Calculated properties

A neutral Ga atom on Ge's site in Cl-covered Ge(001)-2×1 (1.28 nm² cell) was studied in RPBE//r2SCAN+rVV10 (remark: r2SCAN+rVV10 missed its lab check), where its energy of the atom in the sixth layer relative to the ninth layer equals -0.01 eV and its segregation energy from the ninth atomic layer to the top atomic layer, with that site's Cl gone to the gas as ½ Cl2 (negative if favourable) equals 1.55 eV. A neutral P atom on Si's site in hydrogen-passivated silicon (001) 2×1 surface at −1.5% strain parallel to the surface (2.29 nm² cell) was studied in RPBE//r2SCAN+rVV10 (remark: r2SCAN+rVV10 missed its lab check), where its energy of the atom in the sixth layer relative to the ninth layer equals 0.01 eV and its segregation energy from the ninth atomic layer to the top atomic layer, with that site's H gone to the gas as ½ H2 (negative if favourable) equals -0.72 eV. Within RPBE//r2SCAN+rVV10, a neutral Bi atom on Si's site in clean Si(001)-(2×1) surface (2.36 nm² cell) (remark: r2SCAN+rVV10 missed its lab check) is found to have an energy of the atom in the sixth layer relative to the ninth layer of -0.13 eV. A neutral Sn atom on Ge's site in H-covered Ge(001)-2×1 (1.28 nm² cell) was studied in RPBE//r2SCAN+rVV10 (remark: r2SCAN+rVV10 missed its lab check), where its energy of the atom in the sixth layer relative to the ninth layer equals -0.01 eV. A neutral As atom on Ge's site in H-covered Ge(001)-2×1 (1.28 nm² cell) was studied in HSE06-D3(BJ)//r2SCAN+rVV10 (remark: r2SCAN+rVV10 missed its lab check), where its energy of the atom in the sixth layer relative to the ninth layer equals 0.00 eV and its segregation energy from the ninth atomic layer to the top atomic layer, with that site's H gone to the gas as ½ H2 (negative if favourable) equals -1.09 eV. Within HSE06-D3(BJ)//r2SCAN+rVV10, a neutral Ge atom on Si's site in Cl-covered Si(001)-2×1 (2.36 nm² cell) (remark: r2SCAN+rVV10 missed its lab check) is found to have an energy of the atom in the sixth layer relative to the ninth layer of 0.00 eV. A neutral As atom on Si's site in hydrogen-passivated silicon (001) 2×1 surface at −1.5% strain parallel to the surface (2.29 nm² cell) was studied in r2SCAN+rVV10 (remark: this method missed its lab check), where its energy of the atom in the sixth layer relative to the ninth layer equals 0.02 eV and its segregation energy from the ninth atomic layer to the top atomic layer, with that site's H gone to the gas as ½ H2 (negative if favourable) equals -0.87 eV. A neutral C atom on Si's site in hydrogen-passivated silicon (001) 2×1 surface at −1.5% strain parallel to the surface (2.29 nm² cell) was studied in rev-vdW-DF2//r2SCAN+rVV10 (remark: r2SCAN+rVV10 missed its lab check), where its energy of the atom in the sixth layer relative to the ninth layer equals -0.03 eV. Within HSE06-D3(BJ)//r2SCAN+rVV10, a neutral Sn atom on Si's site in adsorbate-free Si(001)-(2×1) strained biaxially by −1.5% in the surface plane (2.29 nm² cell) (remark: r2SCAN+rVV10 missed its lab check) is found to have an energy of the atom in the sixth layer relative to the ninth layer of -0.02 eV. A neutral P atom on Ge's site in clean Ge(001)-(2×1) surface (1.28 nm² cell) was studied in RPBE//r2SCAN+rVV10 (remark: r2SCAN+rVV10 missed its lab check), where its energy of the atom in the sixth layer relative to the ninth layer equals -0.13 eV. Within rev-vdW-DF2//r2SCAN+rVV10, a neutral C atom on Ge's site in Cl-covered Ge(001)-2×1 (1.28 nm² cell) (remark: r2SCAN+rVV10 missed its lab check) is found to have an energy of the atom in the sixth layer relative to the ninth layer of -0.04 eV. A neutral Pb atom on Si's site in H-covered Si(001)-2×1, strained by −3.0% in its plane (2.22 nm² cell) was studied in rev-vdW-DF2//r2SCAN+rVV10 (remark: r2SCAN+rVV10 missed its lab check), where its segregation energy from the ninth atomic layer to the sixth atomic layer (negative if favourable) equals -0.02 eV. Within r2SCAN+rVV10, a neutral B atom on Ge's site in H-covered Ge(001)-2×1 (1.28 nm² cell) (remark: this method missed its lab check) is found to have an energy of the atom in the sixth layer relative to the ninth layer of 0.01 eV and a segregation energy from the ninth atomic layer to the top atomic layer, with that site's H gone to the gas as ½ H2 (negative if favourable) of 0.75 eV.